{"compound": "TiC", "space_group": "Fm-3m", "system": "rhenium interstitial migration", "method": "r²SCAN", "remark": "not checked against measurements", "barrier to long-range 3D migration [eV]": 1.26, "formation energy of the highest transition state for Re migration, referenced to bulk Re [eV]": 10.18, "E_int − E_min, with E_int for the true interstitial and E_min for the lowest-energy form, on a host site [eV]": 0.72, "E_m for the direct interstitial mechanism, solute never residing on a host site [eV]": 1.33}
{"compound": "the gas-phase oxidative addition RuCl2(CO)2 + HI → RuHCl2I(CO)2", "method": "PW6B95-D3(BJ)//ωB97X-D3(BJ)", "remark": "the same calculation in ωB97M-V missed its lab check on transition metals' reaction enthalpies", "enthalpy of reaction at 298 K [kJ mol⁻¹]": 16.1}
{"compound": "reaction TiCpCl3* → TiCpCl2* + Cl* on Al-terminated γ-TiAl(110) precovered with 7.3 CH3 per nm²", "system": "1.37 nm² cell", "method": "harmonic transition-state theory on RPBE//rev-vdW-DF2", "remark": "the surface itself rearranges; counts from the reactant's rearranged layer; any barrier to entering the layer is left out; may be too fast, as any rise to the separated fragments isn't counted", "log10(s_r) at 300 °C, with s_r the reactive sticking coefficient without blocking by the layer": -25.0}
{"compound": "CH₃CH(CH₃)NCCH₃(ads) → CH₃CH(CH₃)NCCH₂(ads) + H(ads) on NiSi(010) (Ni/Si termination, b < a < c)", "method": "optB88-vdW//rev-vdW-DF2", "remark": "not checked against measurements", "reaction energy E_rxn, non-interacting separate adsorbates [eV]": 0.08}
{"compound": "Ti₂AlC", "space_group": "P6₃/mmc", "system": "vacancy-assisted iridium migration, on Al's site, paired with a vacancy of Al", "method": "r²SCAN", "Bader charge on Ir at the saddle point [e]": -2.99, "transition-state iridium magnetic moment [μ_B]": 0, "transition-state relaxation volume [Å^3]": -1.7, "shortest Ir-Al interatomic distance at the saddle point [angstrom]": 2.53, "shortest Ir-Ti interatomic distance at the saddle point [angstrom]": 2.71}
{"compound": "reaction Rh(acac)(cod)* → Rh(cyclo[CH2CH2CHCHCH2CHCHCH])(acac)* + H* on Rh(111) precovered with 15.9 Zn per nm²", "system": "1.57 nm² cell, acac: acetylacetonate, cod: 1,5-cyclooctadiene", "method": "RPBE//rev-vdW-DF2", "remark": "the reactant is unbound in this method, so this means little", "transition-state energy relative to the adsorbed reactant [eV]": 2.63}
{"compound": "clean, stepped (001) surface of silicon (2×1, SB steps, rebonded edge)", "system": "reaction Ge2H6(g) → Ge2H5* + H* (dissociative adsorption) at the two atoms of the upper terrace's last dimer (bare Si and bare Si), 4.73 nm² cell", "method": "transition-state theory on HSE06-D3(BJ)//r2SCAN+rVV10", "remark": "r2SCAN+rVV10 missed its lab check on barriers; the steps were kept buckled, though a level form with spins is lower in some methods", "log10(k/s⁻¹) from the adsorbed state at 800 °C": 9.7, "log10(k/s⁻¹) from the adsorbed state at 1000 °C": 10.1}
{"compound": "m-HfO₂", "system": "zirconium–sulfur complex (ZrHf–SO), charge +1, spin 1/2, on the O site with 3 Hf at a mean 2.08 Å, about C1 symmetry, nucleus: O with 1 Zr at 2.06 Å and 2 Hf at 2.10 to 2.15 Å, 3.0 Å from the atom with the most spin", "method": "PBEsol on HSE06 geometries", "remark": "this charge is never the stable one", "isotropic ¹⁷O HFCC [MHz]": -4.46, "¹⁷O dipolar hyperfine coupling T (A∥ = a_iso + 2T) [MHz]": -4.07, "¹⁷O quadrupole coupling constant [MHz]": 1.43, "N↑ − N↓ in the atom's Voronoi cell [electrons]": 0.029}
{"compound": "β-ZrF₄(100) with one added ZrF₄ unit", "system": "reaction Zr(THF)* + THF(g) → Zr(THF)2* at the added Zr atom (originally bonded to 6 F), 1.54 nm² cell", "method": "ωB97M-V//r2SCAN+rVV10", "remark": "not checked against measurements; a state may be metastable", "energy of reaction for ligand uptake [eV]": -1.51}
{"compound": "decomposition of surface-bound ZnCl₂ to surface-bound ZnCl and Cl on Ru(0001) with 15.7 coadsorbed Zn atoms per nm²", "system": "1.02 nm² cell", "method": "rev-vdW-DF2", "remark": "this method puts whole depositions too far uphill", "reaction energy E_rxn, non-interacting separate adsorbates [eV]": -0.14}
{"compound": "α-Ga₂O₃", "space_group": "R-3c", "system": "interstitial silver atom (Agᵢ)", "method": "r2SCAN with HSE06 band edges", "remark": "a lower state may be missing; less sure for a partly filled d or f shell; an unsure finite-size correction; the host's gap may be too narrow", "transition level ε(3+/2+) measured from the VBM [eV]": 1.56, "transition level ε(3+/2+) measured down from the CBM [eV]": 3.07}
{"compound": "YAl₃N₄", "space_group": "Cm", "system": "erbium-on-yttrium substitution (ErY), an ordered alloy", "method": "HSE", "shortest Er–N separation, defect charge +1 [angstrom]": 2.12, "distance of the Er atom from the lattice site, charge +1 [angstrom]": 0.11, "shortest Er–N separation, defect charge 0 [angstrom]": 2.12, "distance of the Er atom from the lattice site, charge 0 [angstrom]": 0.01}
{"compound": "amorphous InGaZnO4", "system": "reaction Ga-O + CH3OH → Ga-OCH3 + H-O of one molecule with one Ga-O bond, at one 1.84 Å bond picked for a low product, with the attacked Ga bonded to 4 O, and the leaving O to 2 Ga and 1 Zn at angles of 111° and 123° to the bond", "method": "transition-state theory on r2SCAN+rVV10", "remark": "not checked against measurements; a learned potential made the glass; other bonds change too; includes the molecule's move from another atom, where it may react more easily; rough, as the saddle's unstable mode wasn't resolved; no tunnelling or back reaction", "common logarithm of the preexponential factor A in s⁻¹ (T = 25 °C, zero-point contribution included)": 13.6, "common logarithm of the preexponential factor A in s⁻¹ (T = 400 °C, zero-point contribution included)": 13.3, "common logarithm of the preexponential factor A in s⁻¹ (T = 900 °C, zero-point contribution included)": 13.2}
{"compound": "ZrSiO₄", "space_group": "I4₁/amd", "system": "phosphorus–fluorine complex (PSi–FO), charge -1, spin 1/2, about C1 symmetry, nucleus: Si with 4 O at 1.60 to 1.63 Å, 3.65 Å from the atom with the most spin", "method": "r2SCAN on HSE06 geometries", "remark": "this charge is never the stable one; the isotropic part lacks core polarization", "Fermi-contact hyperfine coupling a for silicon-29 [MHz]": -10.1, "anisotropic HF interaction constant b for ²⁹Si (defined by A∥ = a + 2b) [MHz]": -0.54}
{"compound": "subsurface F interstitial in Cu(100)", "system": "the most weakly bound atom of an adsorbed layer of 5.1 F atoms/nm² (3 per cell), with the others left on the surface, most stable site 2.15 to 4.3 Å deep", "method": "BEEF-vdW on rescaled rev-vdW-DF2 geometries", "remark": "the same calculation in rev-vdW-DF2 missed its lab check on pure metals; metastable, as a structure with another adatom moved lies lower", "ΔE relative to on-surface F [eV]": 2.64}
{"compound": "amorphous oxide with a metal composition of In:Ga:Zn = 4:1:1", "system": "In atom (neighbours O at 2.13, 2.14, 2.14, 2.17 and 2.21 Å; nearest metal In at 3.00 Å; 2.62 Å from the defect) at an O vacancy holding one H (charge 0; as H on metal; the missing O was bonded to 3 In; nearest metals Ga at 2.0 Å, In at 2.3 Å, In at 2.3 Å, In at 2.6 Å and In at 3.7 Å)", "method": "HSE06 on r2SCAN geometries", "remark": "a learned potential made the glass; the structure isn't a minimum in HSE06; it may ionize in a larger cell; this form is never the stable one in HSE06", "s-projected atomic spin population (PAW sphere) [electrons]": 0.005, "p contribution to the atom's net spin in its projector augmented-wave (PAW) sphere [electrons]": 0.006, "local d spin magnetization in the PAW sphere [electrons]": 0.003}
{"compound": "monoclinic ZrO₂", "system": "nitrogen–lanthanum complex (NO–LaZr), charge +1, spin 1/2, on the O site with 3 Zr at a mean 2.09 Å, about C1 symmetry, nucleus: Zr with 7 O at 2.06 to 2.33 Å, 3.22 Å from the atom with the most spin", "method": "DD-PBE0 on HSE06 geometries", "remark": "the isotropic part lacks core polarization", "⁹¹Zr dipolar hyperfine term T (A∥ = a_iso + 2T) [MHz]": -1.93}
{"compound": "wurtzite ZnS doped with 33.3% Mg on the cation sites", "system": "stress-free, one quasi-random Zn32Mg16S48 cell, uniform polarization reversal through the layered hexagonal structure", "method": "DFT-LDA", "remark": "not checked against measurements", "polarization switching barrier [meV per formula unit]": 247.6, "energy difference between the reversed and initial states at fixed dopant positions [meV per formula unit]": 0.2}
{"compound": "indium gallium oxide (amorphous, 2 In per 1 Ga)", "system": "In atom (bonded to 5 O at 2.05 to 2.27 Å), defect-free, quenched sample 8", "method": "r2SCAN with semicore states", "remark": "such values missed their lab check, which had only other elements; a learned potential made the glass", "¹¹⁵In nuclear quadrupole coupling constant (C_Q) [MHz]": -199}
{"compound": "bulk MgO", "space_group": "Fm-3m", "system": "etch reaction MgO(s) + 2 HCl(g) + DME(g) → MgCl2(DME)(g) + H2O(g) (DME = 1,2-dimethoxyethane)", "method": "ωB97M-V//r2SCAN+rVV10", "remark": "only r2SCAN+rVV10 has a lab check's verdict", "overall reaction energy per removed atom [eV]": -0.41}
{"compound": "amorphous In-Ga-Zn oxide (In:Ga:Zn = 1:4:1)", "system": "O atom (neighbours Zn at 1.88 Å (which has 4 O), Ga at 1.88 Å (4 O), Ga at 1.90 Å (5 O); 2.03 Å from the defect) at an O vacancy (charge +2; the missing O was bonded to 1 In, 2 Ga and 1 Zn; nearest metals Ga at 1.9 Å, Zn at 2.2 Å, In at 2.3 Å, Ga at 2.4 Å and Ga at 3.5 Å), 1 eV broadening, energy scale calibrated to ZnO's measured peak", "method": "r2SCAN with half a core hole", "remark": "such values missed their lab check; a learned potential made the glass; includes a lasting rearrangement of the glass", "O K-edge absorption onset at a cross section of 0.25 Mb [eV]": 532.66, "O K-edge absorption centroid position in the 528–548 eV window [eV]": 539.09, "O K-edge XAS peak position (1st of 4 peaks) [eV]": 534.9, "E_peak (O K-edge XAS, 2nd of 4 peaks) [eV]": 538.5, "O K-edge XANES peak position (peak 3 of 4) [eV]": 540.8, "location of the 4th of 4 maxima in the O K-edge absorption cross-section [eV]": 542.6}
{"compound": "hydroxyl-terminated α-Al₂O₃(1-102) (4.1 terminal + 4.1 bridging OH per nm²)", "system": "ordered monolayer of the aminosilane C8H21NSi (O-H* + R-SiMe2(NMe2) → O-SiMe2R* + HNMe2, R = butyl), 2.74 molecules per nm², 2 per cell", "method": "rev-vdW-DF2", "remark": "this kind of calculation missed its lab check; such tilts were far too large", "average chain tilt angle with respect to the surface normal [°]": 30}
{"compound": "diffusion of the interstitial O along the coincidence interface of Al3Sc(111) with Si-terminated 3C-SiC(111)", "system": "matched at 4:13 surface cells, rotated by 13.9°, SiC strained by 4.1% and 4.1%", "method": "RPBE", "remark": "the same calculation in r2SCAN missed its lab check; an idealized interface", "point-defect segregation energy from bulk Al₃Sc (negative if exothermic) [eV]": -1.28}
{"compound": "α-quartz SiO₂", "space_group": "P3₂21", "system": "copper–zirconium complex (Cuᵢ–Zr_Si), charge 0, spin 1/2, about C1 symmetry, nucleus: O with 1 Si at 1.59 Å and 1 Zr at 1.99 Å, 2.69 Å from the atom with the most spin", "method": "DD-PBE0 on HSE06 geometries", "remark": "this charge is never the stable one", "isotropic ¹⁷O HFCC [MHz]": -29.8, "¹⁷O dipolar hyperfine coupling T (A∥ = a_iso + 2T) [MHz]": -12.5, "¹⁷O quadrupole coupling constant [MHz]": -2.90, "N↑ − N↓ in the atom's Voronoi cell [electrons]": 0.092}
{"compound": "the reactant complex of the gas-phase oxygen transfer TaHCp2 + N2O → TaH(O)Cp2 + N2", "system": "triplet", "method": "ωB97X-D3(BJ)", "r(N–O) of the scissile bond [angstrom]": 1.24, "Mayer bond index of the N-O bond that the reaction cleaves": 1.55, "tantalum–oxygen distance for the bond that the reaction forms [angstrom]": 3.80, "Mayer bond index of the Ta-O bond that the reaction creates": 0.07}
{"compound": "A-type La₂O₃", "system": "chromium-on-lanthanum substitution (CrLa), net spin 3 μB at charge 0 and 4 μB at charge -1", "method": "r²SCAN", "remark": "such energies were too low in their lab check", "vertical emission energy for radiative capture of an electron by the defect in charge state 0 [eV]": 0.14, "optical ionization energy (vertical) for electron detrapping from charge -1 [eV]": 3.31}
{"compound": "acetylacetone (enol) adsorbed on Ge(100)-(2×1), with one SH and one H on each dimer, and every SH on the same side of the row", "system": "coverage 0.78 per nm², intact", "method": "r2SCAN+rVV10", "closest H···O hydrogen-bonding contact, surface S-H as donor [angstrom]": 1.98, "maximum adsorption-induced O–H bond length change [angstrom]": -0.021}
{"compound": "MoOCl₄ on the CH₃-modified Mo₃Si(110) slab (silicon termination, initial CH₃ surface density 5.9 per nm²)", "system": "1.35 nm² cell", "method": "r2SCAN+rVV10//rev-vdW-DF2", "remark": "the same calculation in rev-vdW-DF2 missed its lab check on clean surfaces; the layer rearranges into a higher form than its reference, and a lower one may exist", "adsorption energy E_ads (negative = bound) [eV]": -2.73, "ΔE_ads relative to the clean surface (positive = weaker adsorption) [eV]": 0.94}
{"compound": "reaction Ir(EtCp)(cod)* → Ir(cyclo[CCH2CH2CHCHCH2CH2CH])(EtCp)* + H* on Ir(111) precovered with 5.6 CO per nm²", "system": "1.61 nm² cell, cod: 1,5-cyclooctadiene", "method": "rev-vdW-DF2", "remark": "this method missed its lab check on clean surfaces' barriers; the barrier may be too high, as the path starts above the reactants' lowest state; any barrier to entering the layer is left out", "transition-state level on the energy profile, with the gas-phase reactant as zero [eV]": -0.32}
{"compound": "hydrogen-terminated 4H-SiC(11-20) surface", "system": "reaction Al(CH3)3(g) + H* → Al(CH3)2* + CH4(g) (exchange with a surface group; the two bonds swap partners) at a surface Si atom, 1.07 nm² cell", "method": "rev-vdW-DF2//r2SCAN+rVV10", "remark": "not checked against measurements", "forward barrier from the adsorbed state [eV]": 1.57, "barrier height measured from the separated reactants [eV]": 0.94, "reverse energy barrier from the product state before desorption [eV]": 1.36, "overall barrier E_b (biggest climb from any state to a downstream state, up to and including desorption) [eV]": 1.57}
{"compound": "(10-10) face of β-Si₃N₄ (4.5 NH₂ + 4.5 NH per nm²) after adsorption of 6.0 HF per nm²", "system": "removal of one surface atom as SiF4(g), 1.32 nm² cell", "method": "RPBE//r2SCAN+rVV10", "remark": "not checked against measurements; an upper bound", "minimum removal energy over the sites sampled, any ligands coming from the surface [eV]": 2.60}
{"compound": "cleavage of CH₃C(CH₃)NCCH₃* into CH₃C(CH₂)NCCH₃* and H* on the Al/Cu-terminated (101) surface of θ-phase CuAl₂", "method": "rev-vdW-DF2", "remark": "this method missed its lab check", "transition-state energy relative to the adsorbed reactant [eV]": 0.89}